interstitial oxygen in low-density amorphous InGaZnO$_{4}$ (5.24 g/cm³), at a site where it rests at charge 0 as a peroxide ion, with O bonded to Ga at 1.91 Å, Ga at 1.95 Å, and O bonded to In at 2.17 Å, Fermi level at the conduction band minimum, against ½O2
functional: HSE
remark: a learned potential made the glass; not checked against measurements, and a related check on crystals missed; a single hole may be bound too weakly; one site in one model; a lower form of another sort isn't counted
E^f (q = -1): 0.55 eV

tetragonal N3 Nb4 (I4/mmm), migration of the Co interstitial
functional: HSE06 on r²SCAN geometries
remark: not checked against measurements; a hybrid on so coarse a k-mesh is unreliable in a metal
migration energy for three-dimensional diffusion: 3.39 eV

B3 AlSb, Zn-for-Al substitution (Zn$_{Al}$), defect charge of -1
functional: r²SCAN
isotropic on-site force constant of Zn: 5.7 eV/Å²

dried a-SiO$_{2}$ with strained, exposed Si atoms and 1.4 free OH groups per nm², surface Si atom (bonded to 3 O, and to Br of the adsorbate; 1.5 Å below the adsorbate-free surface's top heavy atom) beside reacted HfBr4 (split into Br3Hf (on O and Si) and Br (on Si)), adsorbed at an areal density of 0.69/nm²
functional: r²SCAN on r²SCAN+rVV10 geometries
remark: one small patch, and a learned potential made the glass; the surface is metastable, as it has a lower form; other products may be lower
ground-state QTAIM charge of Si: 3.13 e
Bader charge on Si in the core-hole state, including the charge of the hole: 2.96 e

added Zn atom in a-Si$_{3}$N$_{4}$, total cell charge +2, mean over cells of the lowest-energy site
functional: r²SCAN
remark: this method missed its lab check; a learned potential made the glass; the guest binds to a flaw of the glass in some cells
nearest-neighbour distance from Zn: 1.93 Å

gaseous MoCl4(PMe3), name: tetrachloro(trimethylphosphine)molybdenum
functional: ωB97M-V without VV10//ωB97X-D3(BJ)
molecular dipole moment: 7.45 D

Co on free-standing 1L h-BN with a V_B under +2% biaxial strain (tensile)
functional: r²SCAN+rVV10
remark: not checked against measurements; leaving the opening costs more
E$_{b}$ for penetration through the sheet, from the landing site: 0.13 eV

reaction Ru(tmm)(CO)3* → Ru(tmm)(CO)2* + CO* on Ru(10-15), tmm: trimethylenemethane
functional: rev-vdW-DF2
remark: an earlier saddle may be higher; it probably has a faster way to split; the saddle is mainly another motion than the bond's breaking
Ru-O bond length in the transition state (breaking bond): 2.39 Å
imaginary frequency of the transition state (magnitude, rigid slab): 42 1/cm
net QTAIM charge on the adsorbate in the transition state: -1.52 e
ΔE$_{ZPE}$‡ for the forward reaction: -0.06 eV

transition state of the gas-phase oxidative addition Pt(CH3)2(cod) + CH3OH → PtH(CH3O)(CH3)2(cod), singlet path; cod: 1,5-cyclooctadiene
functional: ωB97X-D3(BJ)
imaginary frequency ν‡ (absolute value): 886 1/cm
q$_{Hirshfeld}$ (first reactant fragment): 0.20 e

tetragonal Si2 W1 (I4/mmm), freestanding (001) thin film (t = 1.17 nm), 9 atomic planes, Si termination top and bottom, bulk-truncated d$_{12}$(Si–W) = 1.29 Å, 300 K, I ∥ [010]
functional: r²SCAN
remark: not checked against measurements
ballistic conductance per unit width at E − E$_{F}$ = -0.2 eV: 7.01 G₀/nm
ballistic conductance per unit width at E − E$_{F}$ = -0.1 eV: 5.43 G₀/nm
ballistic conductance per unit width at E − E$_{F}$ = +0.1 eV: 5.17 G₀/nm
ballistic conductance per unit width at E − E$_{F}$ = +0.2 eV: 6.72 G₀/nm

alpha-quartz GeO$_{2}$, F-for-O substitution (F$_{O}$), charge 0, spin 1/2, about C1 symmetry, nucleus: Ge with 3 O at 1.77 to 1.78 Å, with the most spin
functional: HSE
remark: this charge is never the stable one
nuclear quadrupole coupling constant C$_{Q}$ of ⁷³Ge: -10.6 MHz
asymmetry parameter η: 0.41
atomic spin population (Voronoi partitioning): 0.491 electrons
s contribution to the site's PAW-sphere spin magnetisation: 0.210 electrons
p-orbital spin population in the atom's PAW sphere: 0.158 electrons
atomic d spin population ρ$_{d}$ (PAW sphere): 0.007 electrons

free-standing 2H-MoTe$_{2}$ monolayer with Hf at the Mo site
functional: r²SCAN+rVV10
remark: such values missed their lab check
(0/+) charge transition level above the VBM: -0.13 eV
(0/+) charge transition level below the CBM: 1.30 eV
vacuum-referenced (+1/0) charge transition level: -5.21 eV
(−/0) charge transition level above the VBM: 0.46 eV
(−/0) charge transition level below the CBM: 0.71 eV
vacuum-referenced (0/-1) charge transition level: -4.61 eV

bare MgO(100), reaction Mg* + 2 CH3OH(g) → Mg vacancy holding 2 H + Mg(OCH3)2(g) at a top Mg atom (originally bonded to 5 O), 1.41 nm² cell
functional: RPBE//r²SCAN+rVV10
remark: r2SCAN+rVV10 missed its lab check on which materials etch
overall reaction energy per removed atom: 2.59 eV

amorphous HfO2 with 6.7 OH per nm², reaction C4H12NSi* + H2O → C4H13NOSi + H* at a full inhibitor layer of bis(dimethylamino)dimethylsilane (bound by SiMe2(NMe2)2 + H* → SiC4H12N* + C2H7N; 1.7 per nm²), 1.19 nm² cell
functional: HSE06-D3(BJ)//r²SCAN+rVV10
remark: r2SCAN+rVV10 missed its lab check on layers' densities and losses; one patch of a glass that a learned potential made; the saddle covers only part of the step
reaction barrier from the adsorbed state: 1.57 eV
E$_{TS}$ − E(separated reactants): 0.97 eV

hexagonal N4 Si3 (P6$_{3}$/m), beta-Si$_{3}$N$_{4}$ structure type, [0001] compression test, cell otherwise relaxed
functional: r²SCAN
remark: past the first instability in r2SCAN
separation of the silicon–nitrogen neighbours most extended by the load at 12% applied compressive strain: 1.726 Å
separation of the silicon–nitrogen neighbours most extended by the load at 14% applied compressive strain: 1.727 Å
separation of the silicon–nitrogen neighbours most extended by the load at 16% applied compressive strain: 1.726 Å
separation of the silicon–nitrogen neighbours most extended by the load at 18% applied compressive strain: 1.725 Å
separation of the silicon–nitrogen neighbours most extended by the load at 20% applied compressive strain: 1.725 Å
separation of the silicon–nitrogen neighbours most extended by the load at 22% applied compressive strain: 1.725 Å

antipolar o-Hf$_{0.5}$Zr$_{0.5}$O$_{2}$ (Pbca) with Ge substituted at 6.25% of the cation sites, on a (001) polar-phase template at +1% epitaxial strain, in its own energetically favored orientation, one Hf$_{15}$Zr$_{15}$Ge$_{2}$O$_{64}$ quasirandom configuration
functional: LDA
remark: not checked against measurements
shortest lattice parameter of the pseudocubic cell: 4.907 Å
b$_{pc}$ (a$_{pc}$ ≤ b$_{pc}$ ≤ c$_{pc}$): 5.027 Å
longest pseudocubic axis: 5.266 Å

free-standing (001) slab of tetragonal (P42/nmc) Hf$_{0.5}$Zr$_{0.5}$O$_{2}$ with 6 cation layers, indices in the a, b, c = 3.6, 3.6, 5.2 Å setting, Hf/Zr alternating plane by plane, after adsorption of 2 HF per side per 26 Å² cell
functional: LDA on r²SCAN+rVV10 geometries
remark: not checked against measurements; it may have no barrier to the lower form; sensitive to the arrangement of H; only metastable
size of the vacuum-level shift from one face to the other: 0.00 eV

w-ZnO:Mg with Mg at 66.7% of cation sites, (0001) film, ε$_{xx}$ = ε$_{yy}$ = -2%, single SQS cell (Mg$_{32}$Zn$_{16}$O$_{48}$)
functional: r²SCAN
remark: not checked against measurements
lattice parameter a: 3.198 Å
cell length c: 5.231 Å

c-BN, W-for-B substitution (W$_{B}$), +1 charge state with 2 unpaired e⁻, excluding scattering by free carriers
functional: PBEsol (partly with r²SCAN force constants) + T-matrix and Boltzmann transport
remark: the same calculation in r2SCAN missed its lab check on dopants that give free carriers; the defect's scattering is probably a little low; leaves out scattering by the defect's spin or reorientation; from a small supercell, whose images affect the defect strongly
κ$_{ph}$ (T = 300 K, n$_{def}$ = 1 × 10¹⁷ cm⁻³): 861 W/m-K
lattice thermal conductivity at 300 K for a defect concentration of 1 × 10¹⁸ cm⁻³: 823 W/m-K
phonon contribution to the thermal conductivity at 300 K with 1 × 10¹⁹ defects per cm³: 661 W/m-K
300 K lattice thermal conductivity at a defect density of 1E20 cm-3: 291 W/m-K
κ$_{L}$ at 300 K with 1 × 10²¹ defects/cm³: 58.9 W/m-K

aqueous conversion of [TiO(C2H4NO2)(OH)2(H2O)]⁻ (distorted octahedral, singlet, ligand bound by 1 amine N and 1 carboxyl O) to [Ti(C2H4NO2)(OH)4]⁻ (octahedral, singlet, ligand bound by 1 amine N and 1 carboxyl O), balanced by liquid water; ligand, in any protonation state: glycinate
functional: LC-ωPBE-D3(BJ)/SMD//B3LYP-D4 with no outer waters
remark: not checked against measurements
standard Gibbs energy difference (products − reactants) at 25 °C: 4.6 kJ/mol

CH$_{3}$CH$_{2}$CH$_{2}$CH$_{2}$(ads) on hex. MoSi$_{2}$(10-11) (Si-term.)
functional: rev-vdW-DF2
shortest interfacial C–Si bond, adsorbate C to surface Si: 1.91 Å
longest C-C bond length in the adsorbate: 1.54 Å

thermal ALD of IrSi on Si-terminated IrSi(011) (axes b < a < c) from Ir(acac)(CO)2, then Si2Cl6, then H2, doses: 10 Pa for 2 s then 100 Pa for 10 s then 100 Pa for 10 s, with 5 s purges, acac: acetylacetonate
functional: a mean-field microkinetic model on RPBE//rev-vdW-DF2 (worse than guessing on published processes)
remark: this model missed its lab check; growth from the precursor alone may be false; the precursor already loosens a ligand as it lands; the model has no sink for the precursor's carbon, so any that stays limits growth; saturation is unsure, as dense layers rebuild the surface; no growth of IrSi; that may be false, as this functional puts deposition too far uphill
net Ir growth per cycle at 200 °C: 0.00 atoms/nm²
net Si growth per cycle at 200 °C: 0.00 atoms/nm²

CHNH$_{2}$* → CHNH* + H* on the N-terminated ε-TaN(10-11) surface
functional: r²SCAN+rVV10//rev-vdW-DF2
remark: the same calculation in rev-vdW-DF2 missed its lab check
reaction barrier measured from the adsorbed reactant: 0.76 eV

4H-SiC (P63mc), P on C's site next to interstitial H, 4H polytype, charge +1, spin 1/2, on the hexagonal site of C, about Cs symmetry, nucleus: Si with 3 C at 1.85 to 1.86 Å and 1 P at 2.18 Å, 3.88 Å from the atom with the most spin
functional: PBEsol on HSE06 geometries
remark: this charge is never the stable one
atomic spin population (Voronoi partitioning): 0.092 electrons

Al3Pt2 (No. 164), off-center Cl on the Pt site
functional: RPBE + defect scattering theory
remark: not checked against measurements
direction-averaged residual resistivity per atomic percent in the dilute limit: 33.6 μΩ cm per at.%

gaseous tetrachlorooxomolybdenum (MoOCl4), Cl atom (bonded to Mo; one of 4 alike), isolated-molecule calculation
functional: HSE06 ΔSCF on r²SCAN+rVV10 geometries
remark: its lab check passed, but lacked some of these elements
Cl 2p3/2 ionization potential (IP, relative to vacuum, aligned to one experimental line): 205.84 eV
Cl 2p3/2 core-level shift with respect to H-bound Cl in gaseous HCl: -1.55 eV

gaseous SiH2Et, name: ethyldihydridosilicon
functional: r²SCAN-D4//ωB97X-D3(BJ)
remark: not checked against measurements
vertical ionization energy: 8.17 eV
IE_ad: 7.17 eV
EA_vert: 0.54 eV
E(neutral) − E(anion) at the anion's equilibrium geometry: 1.52 eV

amorphous In-Ga-Zn oxide (In:Ga:Zn = 2:1:1), O atom (bonded to 3 In and 1 Ga; 2.90 Å from the defect) at an O vacancy holding one H (charge -1; as H on metal; the missing O was bonded to 3 In and 1 Zn; nearest metals Ga at 1.6 Å, In at 1.7 Å, In at 2.4 Å, Zn at 3.0 Å and In at 3.6 Å)
functional: r²SCAN
remark: not checked against measurements; a learned potential made the glass; metals trap two of the electrons, and in HSE06 such forms are almost never as stable as charge +1; without the cell's charged background, about 0.2 eV higher per unit of positive charge; with the core hole its sign may differ
initial-state O 1s core-level shift (CLS) from the mean O binding energy in the defect-free film: 0.53 eV
initial-state chemical shift of the O 1s XPS binding energy from the same atom's defect-free value: 0.19 eV

the gas-phase reaction CoI2 + H2 → CoHI + HI
functional: ωB97M(2)//PBE0-D3(BJ)
remark: not checked against measurements; the saddle lies below the separated products; spin-orbit coupling is treated only roughly; oxidative addition wasn't searched
enthalpy of activation at 298 K (one step, relative to separated reactants): 145.7 kJ/mol

amorphous Ta$_{2}$O$_{5}$ with 4.7 OH/nm², reaction O-H* + MoO2Cl2 → O-MoO2Cl* + HCl, lateral cell area 1.27 nm², under 10 Pa of gas
functional: transition-state theory on optB88-vdW//r²SCAN+rVV10
remark: r2SCAN+rVV10 missed its lab check on sticking probabilities; a higher saddle may lie on the way; a lower path may exist; a proton moves first, over the path's highest saddle; includes a surface proton's move; one patch of a glass that a learned potential made; other bonds change too; the slab has a lower form; with estimated vibrations
log10 of the net rate per site in s⁻¹ at 150 °C, ignoring competing reactions: 4.3
log10 of the net rate per site in s⁻¹ at 250 °C, ignoring competing reactions: 4.2
log10 of the net rate per site in s⁻¹ at 350 °C, ignoring competing reactions: 4.2
log10 of the net rate per site in s⁻¹ at 450 °C, ignoring competing reactions: 4.1

clean Co(0001) surface, reaction Ru(tmm)(CO)3 → Ru(tmm)(CO)2* + CO* (Ru(tmm)(CO)3 = tricarbonyl(trimethylenemethane)ruthenium) at a full inhibitor layer of acetic acid (bound by AcOH → C2H3O2* + ½ H2; 6.8 per nm²), less one molecule per cell,, 1.47 nm² surface unit cell
functional: rev-vdW-DF2//r²SCAN+rVV10
remark: not checked against measurements; from a constrained structure, not a true saddle; the inhibitors move aside, over an unknown barrier; the top may be a constrained point on the way into the layer
E$_{TS}$ − E(separated reactants): 1.91 eV
change in transition-state energy on inhibition, inhibited minus uninhibited, most favourable site on each surface: 4.32 eV

clean Pt(111) surface, etch step HF(g) → F (on 1 Pt) + H (on 1 Pt) (HF breaking its H-F bond), surface unit cell of 1.07 nm²
functional: transition-state theory on r²SCAN+rVV10
remark: not checked against measurements; its electronic state is in doubt
log10 of the pseudo-first-order rate constant in s⁻¹ per free site, from the gas at 1 Torr and 25 °C: -3.9
log10 of the pseudo-first-order rate constant in s⁻¹ per free site, from the gas at 1 Torr and 250 °C: -1.0
log10 of the pseudo-first-order rate constant in s⁻¹ per free site, from the gas at 1 Torr and 600 °C: 0.7
log10 k (k in s⁻¹) at 25 °C, starting from the adsorbed state: 0.8
log10 k (k in s⁻¹) at 250 °C, starting from the adsorbed state: 5.2